| Crystal | Symmetry | System | Theory | Remark | Result |
|---|---|---|---|---|---|
| rock salt BeO | - | (331) slab | r2SCAN meta-GGA | may be polar | surface energy γ 2.06 J/m2 |
| NiGe2O5 | P-1 | - | r2SCAN+U | - | mean atomic volume 10.5 Å³ per atom |
| Ru2CrGa | Fm-3m | - | r2SCAN meta-GGA | - | mean atomic volume 13.2 Å³ per atom |
| Mn3Ir | I4/mmm | (114) slab | r2SCAN meta-GGA | - | workfunction 4.63 eV |